{"compound": "rutile niobium dioxide", "space_group": "P4₂/mnm", "method": "derived from our DFT code (r2SCAN) and from the RPA on formation and cohesion (on r2SCAN's orbitals)", "abs(ΔEf(RPA) − ΔEf(DFT)) [eV per atom]": 0.122}
{"compound": "PdLi₂", "space_group": "P6/mmm", "method": "derived from VASP (r2SCAN) and from the RPA on formation and cohesion (on r2SCAN's orbitals)", "abs(ΔEf(RPA) − ΔEf(DFT)) [eV per atom]": 0.005}
{"compound": "LiIr2Si", "space_group": "Fm-3m", "method": "derived from our DFT code (r2SCAN) and from the RPA on formation and cohesion (on r2SCAN's orbitals)", "abs(ΔEf(RPA) − ΔEf(DFT)) [eV per atom]": 0.08}
{"compound": "Ag₈Se", "space_group": "Cmmm", "method": "derived from our DFT code (r2SCAN) and from the RPA on formation and cohesion (on r2SCAN's orbitals)", "abs(ΔEf(RPA) − ΔEf(DFT)) [eV per atom]": 0.01}
{"compound": "Ti₂ZrN", "space_group": "Cmmm", "method": "derived from our DFT code (r2SCAN) and from the RPA on formation and cohesion (on r2SCAN's orbitals)", "abs(ΔEf(RPA) − ΔEf(DFT)) [eV per atom]": 0.097}
{"compound": "Hf2ZnAl3", "space_group": "R-3m", "method": "derived from VASP (r2SCAN) and from the RPA on formation and cohesion (on r2SCAN's orbitals)", "abs(ΔEf(RPA) − ΔEf(DFT)) [eV per atom]": 0.095}
{"compound": "RuV₂B₂", "space_group": "Cmmm", "method": "derived from VASP (r2SCAN) and from the RPA on formation and cohesion (on r2SCAN's orbitals)", "abs(ΔEf(RPA) − ΔEf(DFT)) [eV per atom]": 0.06}
{"compound": "Ru3PdGa4", "space_group": "Pmmm", "method": "derived from VASP (r2SCAN) and from the RPA on formation and cohesion (on r2SCAN's orbitals)", "abs(ΔEf(RPA) − ΔEf(DFT)) [eV per atom]": 0.026}
{"compound": "PtSbS", "space_group": "P2₁3", "method": "derived from our DFT code (r2SCAN) and from the RPA on formation and cohesion (on r2SCAN's orbitals)", "abs(ΔEf(RPA) − ΔEf(DFT)) [eV per atom]": 0.031}
{"compound": "Zr3Tc2Zn", "space_group": "P4/mmm", "method": "derived from VASP (r2SCAN) and from the RPA on formation and cohesion (on r2SCAN's orbitals)", "abs(ΔEf(RPA) − ΔEf(DFT)) [eV per atom]": 0.04}
{"compound": "Pt8In", "space_group": "I4/mmm", "method": "derived from VASP (r2SCAN) and from the RPA on formation and cohesion (on r2SCAN's orbitals)", "abs(ΔEf(RPA) − ΔEf(DFT)) [eV per atom]": 0.028}
{"compound": "8H-silicon carbide", "method": "derived from our DFT code (r2SCAN) and from the RPA on formation and cohesion (on r2SCAN's orbitals)", "abs(ΔEf(RPA) − ΔEf(DFT)) [eV per atom]": 0.05}
{"compound": "wurtzite-derived MoZn₃N₄", "method": "derived from our DFT code (r2SCAN) and from the RPA on formation and cohesion (on r2SCAN's orbitals)", "abs(ΔEf(RPA) − ΔEf(DFT)) [eV per atom]": 0.138}
{"compound": "CaMg4Pd2", "space_group": "P42/mnm", "method": "derived from our DFT code (r2SCAN) and from the RPA on formation and cohesion (on r2SCAN's orbitals)", "abs(ΔEf(RPA) − ΔEf(DFT)) [eV per atom]": 0.009}
{"compound": "Bi₂TlNa", "space_group": "P4/mmm", "method": "derived from VASP (r2SCAN) and from the RPA on formation and cohesion (on r2SCAN's orbitals)", "abs(ΔEf(RPA) − ΔEf(DFT)) [eV per atom]": 0.008}
{"compound": "AlNb₄C₂", "space_group": "Cmcm", "method": "derived from our DFT code (r2SCAN) and from the RPA on formation and cohesion (on r2SCAN's orbitals)", "abs(ΔEf(RPA) − ΔEf(DFT)) [eV per atom]": 0.001}
{"compound": "AgZnAl", "space_group": "P21/m", "method": "derived from VASP (r2SCAN) and from the RPA on formation and cohesion (on r2SCAN's orbitals)", "abs(ΔEf(RPA) − ΔEf(DFT)) [eV per atom]": 0.018}
{"compound": "GaNb₃C", "space_group": "Cmcm", "method": "derived from our DFT code (r2SCAN) and from the RPA on formation and cohesion (on r2SCAN's orbitals)", "abs(ΔEf(RPA) − ΔEf(DFT)) [eV per atom]": 0.008}
{"compound": "PdCu3Au4", "space_group": "P4/mmm", "method": "derived from VASP (r2SCAN) and from the RPA on formation and cohesion (on r2SCAN's orbitals)", "abs(ΔEf(RPA) − ΔEf(DFT)) [eV per atom]": 0.022}
{"compound": "La₅Sb₄S", "space_group": "R3̄m", "method": "derived from our DFT code (r2SCAN) and from the RPA on formation and cohesion (on r2SCAN's orbitals)", "abs(ΔEf(RPA) − ΔEf(DFT)) [eV per atom]": 0.143}
{"compound": "Ga₂MgLi₆", "space_group": "R3̄m", "method": "derived from VASP (r2SCAN) and from the RPA on formation and cohesion (on r2SCAN's orbitals)", "abs(ΔEf(RPA) − ΔEf(DFT)) [eV per atom]": 0.012}